With r²SCAN, we obtain for In7SnO12 (Pa-3) a bulk modulus of 163 GPa.
Calculations on K₂CuNpO₆ (I4/m) with r²SCAN+U yield a density of 5.57 g/cm³.